Simulation summary

| crystal | symmetry | case | method | computed band gap [eV] |
|---|---|---|---|---|
| ordered Al4.5In1.5N | P-3m1 | on the lattice of Sc9In3N2 | hybrid DFT (HSE06) | 0.00 |
| La3NOS2 | C2/m | - | hybrid DFT (HSE06) | 2.95 |
| carbon dioxide | P42/mnm | - | v2-sregTM | 6.57 |
| C5H10N2NiO8 | P-1 | - | DD-RSH-CAM | 6.86 |